Computed values

We ran transition-state theory with Eckart tunneling on CCSD(T)//ωB97X-D3(BJ) on the gas-phase protolysis Ta(NH2)3I2 + NH3 → Ta(NH2)4I + HI (remark: the same calculation in ωB97M-V missed its lab check on rates; its basis overbinds saddles with such heavy atoms, so the barrier is probably too low) and found that its log10 of the rate constant in cm³ molecule⁻¹ s⁻¹ (100 °C, high-pressure limit) is -18.3, its log10 of the rate constant in cm³ molecule⁻¹ s⁻¹ (200 °C, high-pressure limit) is -17.3, its log10 of the rate constant in cm³ molecule⁻¹ s⁻¹ (300 °C, high-pressure limit) is -16.6 and its log10 of the rate constant in cm³ molecule⁻¹ s⁻¹ (400 °C, high-pressure limit) is -16.1. We ran transition-state theory with Eckart tunneling on r2SCAN-D4//ωB97X-D3(BJ) on the gas-phase oxidative addition Rh(hfac)(CO)2 + NH3 → RhH(hfac)(NH2)(CO)2 (hfac: hexafluoroacetylacetonate) (remark: the same calculation in ωB97M-V missed its lab check on rates; may be far slower at low pressure) and found that its log10 of the rate constant in cm³ molecule⁻¹ s⁻¹ (100 °C, high-pressure limit) is -33.0, its log10 of the rate constant in cm³ molecule⁻¹ s⁻¹ (200 °C, high-pressure limit) is -28.8, its log10 of the rate constant in cm³ molecule⁻¹ s⁻¹ (300 °C, high-pressure limit) is -26.1 and its log10 of the rate constant in cm³ molecule⁻¹ s⁻¹ (400 °C, high-pressure limit) is -24.1. When the gas-phase ligand exchange HfHF3 + SiH4 → HfH2F2 + SiH3F is calculated with transition-state theory with Eckart tunneling on PBE0-D3(BJ)//ωB97X-D3(BJ) (remark: not checked against measurements), the log10 of the rate constant in cm³ molecule⁻¹ s⁻¹ (100 °C, high-pressure limit) is -26.9, the log10 of the rate constant in cm³ molecule⁻¹ s⁻¹ (200 °C, high-pressure limit) is -24.0, the log10 of the rate constant in cm³ molecule⁻¹ s⁻¹ (300 °C, high-pressure limit) is -22.1 and the log10 of the rate constant in cm³ molecule⁻¹ s⁻¹ (400 °C, high-pressure limit) is -20.8. We ran transition-state theory with Eckart tunneling on r2SCAN-D4//ωB97X-D3(BJ) on the gas-phase oxygen transfer Rh(EtCp) + N2O → RhO(EtCp) + N2 (remark: the same calculation in ωB97M-V missed its lab check on rates; needs a change of spin, so may be far slower; overstated, as the saddle lies below the reactants; a far lower saddle may exist) and found that its log10 of the rate constant in cm³ molecule⁻¹ s⁻¹ (100 °C, triplet path, high-pressure limit) is -9.4, its log10 of the rate constant in cm³ molecule⁻¹ s⁻¹ (200 °C, triplet path, high-pressure limit) is -9.4, its log10 of the rate constant in cm³ molecule⁻¹ s⁻¹ (300 °C, triplet path, high-pressure limit) is -9.3 and its log10 of the rate constant in cm³ molecule⁻¹ s⁻¹ (400 °C, triplet path, high-pressure limit) is -9.3. We ran transition-state theory with Eckart tunneling on PW6B95-D3(BJ)//ωB97X-D3(BJ) on the gas-phase reaction SiBr$_4$ + H$_2$O$_2$ → SiBr$_3$OOH + HBr (remark: the same calculation in ωB97M-V missed its lab check on rates) and found that its log10 of the rate constant in cm³ molecule⁻¹ s⁻¹ (100 °C, high-pressure limit) is -26.9, its log10 of the rate constant in cm³ molecule⁻¹ s⁻¹ (200 °C, high-pressure limit) is -24.2, its log10 of the rate constant in cm³ molecule⁻¹ s⁻¹ (300 °C, high-pressure limit) is -22.3 and its log10 of the rate constant in cm³ molecule⁻¹ s⁻¹ (400 °C, high-pressure limit) is -21.0. We ran transition-state theory with Eckart tunneling on PBE0-D3(BJ)//ωB97X-D3(BJ) on the gas-phase ligand exchange Zr(N(CH3)2)4 + BH3 → ZrH(N(CH3)2)3 + BH2N(CH3)2 (remark: not checked against measurements; in ωB97M-V at 300 °C it's limited by collisions, so only an upper bound; a lower saddle may exist; overstated, as the saddle lies below the reactants; the pair may be trapped as a complex) and found that its log10 of the rate constant in cm³ molecule⁻¹ s⁻¹ (100 °C, high-pressure limit) is -9.2, its log10 of the rate constant in cm³ molecule⁻¹ s⁻¹ (200 °C, high-pressure limit) is -9.2, its log10 of the rate constant in cm³ molecule⁻¹ s⁻¹ (300 °C, high-pressure limit) is -9.1 and its log10 of the rate constant in cm³ molecule⁻¹ s⁻¹ (400 °C, high-pressure limit) is -9.1. We ran transition-state theory with Eckart tunneling on PBE0-D3(BJ)//ωB97X-D3(BJ) on the gas-phase reaction TaCl$_4$I + HI → TaCl$_3$I$_2$ + HCl (remark: the same calculation in ωB97M-V missed its lab check on rates) and found that its log10 of the rate constant in cm³ molecule⁻¹ s⁻¹ (100 °C, high-pressure limit) is -16.2, its log10 of the rate constant in cm³ molecule⁻¹ s⁻¹ (200 °C, high-pressure limit) is -15.7, its log10 of the rate constant in cm³ molecule⁻¹ s⁻¹ (300 °C, high-pressure limit) is -15.3 and its log10 of the rate constant in cm³ molecule⁻¹ s⁻¹ (400 °C, high-pressure limit) is -15.0. When the homogeneous gas reaction in which SnH$_3$Cl and SiH$_4$ swap ligands to yield SnH$_4$ and SiH$_3$Cl is calculated with transition-state theory with Eckart tunneling on PW6B95-D3(BJ)//ωB97X-D3(BJ) (remark: not checked against measurements), the log10 of the rate constant in cm³ molecule⁻¹ s⁻¹ (100 °C, high-pressure limit) is -33.2, the log10 of the rate constant in cm³ molecule⁻¹ s⁻¹ (200 °C, high-pressure limit) is -28.7, the log10 of the rate constant in cm³ molecule⁻¹ s⁻¹ (300 °C, high-pressure limit) is -25.8 and the log10 of the rate constant in cm³ molecule⁻¹ s⁻¹ (400 °C, high-pressure limit) is -23.7. We ran transition-state theory with Eckart tunneling on r2SCAN-D4//ωB97X-D3(BJ) on the gas-phase reaction InHCl$_2$ + H$_2$ → InH$_2$Cl + HCl (remark: the same calculation in ωB97M-V missed its lab check on rates) and found that its log10 of the rate constant in cm³ molecule⁻¹ s⁻¹ (100 °C, high-pressure limit) is -27.1, its log10 of the rate constant in cm³ molecule⁻¹ s⁻¹ (200 °C, high-pressure limit) is -23.8, its log10 of the rate constant in cm³ molecule⁻¹ s⁻¹ (300 °C, high-pressure limit) is -21.7 and its log10 of the rate constant in cm³ molecule⁻¹ s⁻¹ (400 °C, high-pressure limit) is -20.2. When the gas-phase protolysis MnCp2 + HCOOH → Mn(HCOO)Cp + CpH is calculated with transition-state theory with Eckart tunneling on r2SCAN-D4//ωB97X-D3(BJ) (remark: the same calculation in ωB97M-V missed its lab check on rates; a ground state's spin is unsure), the log10 of the rate constant in cm³ molecule⁻¹ s⁻¹ (100 °C, high-pressure limit) is -10.5, the log10 of the rate constant in cm³ molecule⁻¹ s⁻¹ (200 °C, high-pressure limit) is -11.3, the log10 of the rate constant in cm³ molecule⁻¹ s⁻¹ (300 °C, high-pressure limit) is -11.8 and the log10 of the rate constant in cm³ molecule⁻¹ s⁻¹ (400 °C, high-pressure limit) is -12.2. When the gas-phase protolysis TiCpCl3 + HCOOH → Ti(HCOO)Cl3 + CpH is calculated with transition-state theory with Eckart tunneling on PBE0-D3(BJ)//ωB97X-D3(BJ) (remark: the same calculation in ωB97M-V missed its lab check on rates), the log10 of the rate constant in cm³ molecule⁻¹ s⁻¹ (100 °C, high-pressure limit) is -31.6, the log10 of the rate constant in cm³ molecule⁻¹ s⁻¹ (200 °C, high-pressure limit) is -28.3, the log10 of the rate constant in cm³ molecule⁻¹ s⁻¹ (300 °C, high-pressure limit) is -26.1 and the log10 of the rate constant in cm³ molecule⁻¹ s⁻¹ (400 °C, high-pressure limit) is -24.5. We ran transition-state theory with Eckart tunneling on PBE0-D3(BJ)//ωB97X-D3(BJ) on the gas-phase ligand exchange Ru(Me-amd)2(CO)2 + SiH2I2 → Ru(Me-amd)I(CO)2 + SiH2IN(C(CH3)(NCH3))(CH3) (Me-amd: N,N'-dimethylacetamidinate) (remark: not checked against measurements; overstated, as the saddle lies below the reactants) and found that its log10 of the rate constant in cm³ molecule⁻¹ s⁻¹ (100 °C, high-pressure limit) is -16.5, its log10 of the rate constant in cm³ molecule⁻¹ s⁻¹ (200 °C, high-pressure limit) is -16.6, its log10 of the rate constant in cm³ molecule⁻¹ s⁻¹ (300 °C, high-pressure limit) is -16.7 and its log10 of the rate constant in cm³ molecule⁻¹ s⁻¹ (400 °C, high-pressure limit) is -16.7. When the homogeneous gas reaction in which SiH$_2$ClCH$_3$ and AlH$_3$ swap ligands to yield SiH$_3$Cl and AlH$_2$(CH$_3$) is calculated with transition-state theory with Eckart tunneling on r2SCAN-D4//ωB97X-D3(BJ) (remark: not checked against measurements), the log10 of the rate constant in cm³ molecule⁻¹ s⁻¹ (100 °C, high-pressure limit) is -23.3, the log10 of the rate constant in cm³ molecule⁻¹ s⁻¹ (200 °C, high-pressure limit) is -21.3, the log10 of the rate constant in cm³ molecule⁻¹ s⁻¹ (300 °C, high-pressure limit) is -20.0 and the log10 of the rate constant in cm³ molecule⁻¹ s⁻¹ (400 °C, high-pressure limit) is -19.0. We ran transition-state theory with Eckart tunneling on CCSD(T)//ωB97X-D3(BJ) on the homogeneous gas reaction in which GaH(CH$_3$)$_2$ and AlH$_3$ swap ligands to yield GaH$_2$(CH$_3$) and AlH$_2$(CH$_3$) (remark: not checked against measurements; in ωB97M-V at 300 °C it's limited by collisions, so only an upper bound; overstated, as the saddle lies below the reactants; its basis overbinds saddles with such heavy atoms, so the barrier is probably too low) and found that its log10 of the rate constant in cm³ molecule⁻¹ s⁻¹ (100 °C, high-pressure limit) is -9.3, its log10 of the rate constant in cm³ molecule⁻¹ s⁻¹ (200 °C, high-pressure limit) is -9.3, its log10 of the rate constant in cm³ molecule⁻¹ s⁻¹ (300 °C, high-pressure limit) is -9.5 and its log10 of the rate constant in cm³ molecule⁻¹ s⁻¹ (400 °C, high-pressure limit) is -9.8. We ran transition-state theory with Eckart tunneling on PW6B95-D3(BJ)//ωB97X-D3(BJ) on the homogeneous gas-phase protolytic reaction between RuCl4 and H2O2 producing Ru(OOH)Cl3 and HCl (remark: the same calculation in ωB97M-V missed its lab check on rates; a ground state's spin is unsure; spin-contaminated; part of the path wasn't followed, so the barrier may be higher) and found that its log10 of the rate constant in cm³ molecule⁻¹ s⁻¹ (100 °C, high-pressure limit) is -17.9, its log10 of the rate constant in cm³ molecule⁻¹ s⁻¹ (200 °C, high-pressure limit) is -17.1, its log10 of the rate constant in cm³ molecule⁻¹ s⁻¹ (300 °C, high-pressure limit) is -16.5 and its log10 of the rate constant in cm³ molecule⁻¹ s⁻¹ (400 °C, high-pressure limit) is -16.1. We ran transition-state theory with Eckart tunneling on PBE0-D3(BJ)//ωB97X-D3(BJ) on the homogeneous gas reaction in which RhF$_6$ and Zn(C$_2$H$_5$)$_2$ swap ligands to yield Rh(C$_2$H$_5$)F$_5$ and Zn(C$_2$H$_5$)F (remark: not checked against measurements; in ωB97M-V at 300 °C it's limited by collisions, so only an upper bound; overstated, as the saddle lies below the reactants; the pair may be trapped as a complex; another path may be far faster) and found that its log10 of the rate constant in cm³ molecule⁻¹ s⁻¹ (100 °C, high-pressure limit) is -9.6, its log10 of the rate constant in cm³ molecule⁻¹ s⁻¹ (200 °C, high-pressure limit) is -9.6, its log10 of the rate constant in cm³ molecule⁻¹ s⁻¹ (300 °C, high-pressure limit) is -9.5 and its log10 of the rate constant in cm³ molecule⁻¹ s⁻¹ (400 °C, high-pressure limit) is -9.5. We ran transition-state theory with Eckart tunneling on r2SCAN-D4//ωB97X-D3(BJ) on the gas-phase ligand exchange Pt(CH3)3Cp + Al(CH3)3 → Pt(CH3)4 + Al(CH3)2Cp (remark: not checked against measurements) and found that its log10 of the rate constant in cm³ molecule⁻¹ s⁻¹ (100 °C, high-pressure limit) is -25.1, its log10 of the rate constant in cm³ molecule⁻¹ s⁻¹ (200 °C, high-pressure limit) is -21.7, its log10 of the rate constant in cm³ molecule⁻¹ s⁻¹ (300 °C, high-pressure limit) is -20.1 and its log10 of the rate constant in cm³ molecule⁻¹ s⁻¹ (400 °C, high-pressure limit) is -19.4. When the gas-phase reaction AlH(CH$_3$)Cl + HCl → AlHCl$_2$ + CH$_4$ is calculated with transition-state theory with Eckart tunneling on r2SCAN-D4//ωB97X-D3(BJ) (remark: the same calculation in ωB97M-V missed its lab check on rates), the log10 of the rate constant in cm³ molecule⁻¹ s⁻¹ (100 °C, high-pressure limit) is -12.2, the log10 of the rate constant in cm³ molecule⁻¹ s⁻¹ (200 °C, high-pressure limit) is -12.4, the log10 of the rate constant in cm³ molecule⁻¹ s⁻¹ (300 °C, high-pressure limit) is -12.5 and the log10 of the rate constant in cm³ molecule⁻¹ s⁻¹ (400 °C, high-pressure limit) is -12.5. When gas-phase silyl group transfer between Ti(CH$_3$)Cl$_3$ and Si$_2$Cl$_6$ producing Ti(SiCl$_3$)(CH$_3$)Cl$_2$ and SiCl$_4$ is calculated with transition-state theory with Eckart tunneling on PW6B95-D3(BJ)//ωB97X-D3(BJ) (remark: not checked against measurements), the log10 of the rate constant in cm³ molecule⁻¹ s⁻¹ (100 °C, high-pressure limit) is -42.3, the log10 of the rate constant in cm³ molecule⁻¹ s⁻¹ (200 °C, high-pressure limit) is -36.8, the log10 of the rate constant in cm³ molecule⁻¹ s⁻¹ (300 °C, high-pressure limit) is -33.1 and the log10 of the rate constant in cm³ molecule⁻¹ s⁻¹ (400 °C, high-pressure limit) is -30.5. We ran transition-state theory with Eckart tunneling on PBE0-D3(BJ)//ωB97X-D3(BJ) on the gas-phase reaction Hf(MeCp)2(CH3)2 + Si(OH)2(OSiH3)2 → Hf(OSi(OH)(OSiH3)2)(MeCp)2(CH3) + CH4 (second reactant: a molecular model of a geminal silanol; surface modeled: silica) (remark: not checked against measurements; overstated, as the saddle lies below the reactants) and found that its log10 of the rate constant in cm³ molecule⁻¹ s⁻¹ (100 °C, high-pressure limit) is -17.9, its log10 of the rate constant in cm³ molecule⁻¹ s⁻¹ (200 °C, high-pressure limit) is -18.0, its log10 of the rate constant in cm³ molecule⁻¹ s⁻¹ (300 °C, high-pressure limit) is -18.1 and its log10 of the rate constant in cm³ molecule⁻¹ s⁻¹ (400 °C, high-pressure limit) is -18.1. When vapor-phase SiHCl insertion into a bond of SiBr$_4$ producing SiHBrClSiBr$_3$ is calculated with transition-state theory with Eckart tunneling on PW6B95-D3(BJ)//ωB97X-D3(BJ) (remark: the same calculation in ωB97M-V missed its lab check on rates; may be far slower at low pressure), the log10 of the rate constant in cm³ molecule⁻¹ s⁻¹ (100 °C, high-pressure limit) is -13.6, the log10 of the rate constant in cm³ molecule⁻¹ s⁻¹ (200 °C, high-pressure limit) is -13.8, the log10 of the rate constant in cm³ molecule⁻¹ s⁻¹ (300 °C, high-pressure limit) is -13.8 and the log10 of the rate constant in cm³ molecule⁻¹ s⁻¹ (400 °C, high-pressure limit) is -13.8. We ran transition-state theory with Eckart tunneling on ωB97M-V//ωB97X-D3(BJ) on the gas-phase ligand exchange Mo((CH3)3CN)2(N(CH3)2)2 + SiH2Cl2 → Mo((CH3)3CN)2(N(CH3)2)Cl + SiH2ClN(CH3)2 (remark: not checked against measurements; overstated, as the saddle lies below the reactants) and found that its log10 of the rate constant in cm³ molecule⁻¹ s⁻¹ (100 °C, high-pressure limit) is -17.8, its log10 of the rate constant in cm³ molecule⁻¹ s⁻¹ (200 °C, high-pressure limit) is -17.8, its log10 of the rate constant in cm³ molecule⁻¹ s⁻¹ (300 °C, high-pressure limit) is -17.7 and its log10 of the rate constant in cm³ molecule⁻¹ s⁻¹ (400 °C, high-pressure limit) is -17.6. When the gas-phase abstraction Al(CH$_3$CH(CH$_3$)O)(CH$_3$)$_2$ + H → Al(CH$_3$C(CH$_3$)O)(CH$_3$)$_2$ + H$_2$ is calculated with transition-state theory with Eckart tunneling on PBE0-D3(BJ)//ωB97X-D3(BJ), the log10 of the rate constant in cm³ molecule⁻¹ s⁻¹ (100 °C, high-pressure limit) is -12.4, the log10 of the rate constant in cm³ molecule⁻¹ s⁻¹ (200 °C, high-pressure limit) is -12.1, the log10 of the rate constant in cm³ molecule⁻¹ s⁻¹ (300 °C, high-pressure limit) is -12.0 and the log10 of the rate constant in cm³ molecule⁻¹ s⁻¹ (400 °C, high-pressure limit) is -11.8. When the gas-phase abstraction Ir(EtCp)(CO)2 + O → Ir(cyclo[C(CH2CH2)CHCHCHCH])(CO)2 + OH is calculated with transition-state theory with Eckart tunneling on PW6B95-D3(BJ)//ωB97X-D3(BJ) (remark: not checked against measurements), the log10 of the rate constant in cm³ molecule⁻¹ s⁻¹ (100 °C, high-pressure limit) is -9.8, the log10 of the rate constant in cm³ molecule⁻¹ s⁻¹ (200 °C, high-pressure limit) is -10.3, the log10 of the rate constant in cm³ molecule⁻¹ s⁻¹ (300 °C, high-pressure limit) is -10.7 and the log10 of the rate constant in cm³ molecule⁻¹ s⁻¹ (400 °C, high-pressure limit) is -10.9.